Simulation summary

compound	space group	case	theory	remark	result
zincite (zinc oxide)	-	S_O–Vac_O, Cs geometry, charge q = 0	HSE06 at r²SCAN's lattice	-	average S–Zn bond length over 4 bonds to the defect S 2.256 Å
hexagonal Ta5N6	#193	V_Ta–H complex, lowest-energy Ta site, H coordinated to 1 N	r²SCAN+rVV10 on rescaled r²SCAN geometries	not checked against measurements; the real crystal is probably full of vacancies, unlike this ideal one; a site further from the vacancy may bind it more	vacancy trapping energy of interstitial hydrogen neglecting zero-point energy (positive when trapping is favorable) 0.09 eV; H–vacancy binding energy (relative to interstitial H, positive for attraction, with r2SCAN ZPE correction) 0.14 eV